At the HSE06 level, a neutral molybdenum vacancy (VMo) in Al8 Ir2 Mo1 [Immm] (44-atom simulation cell) shows a DOS near EF (about ±0.4 eV) of 0.167 states/eV per atom.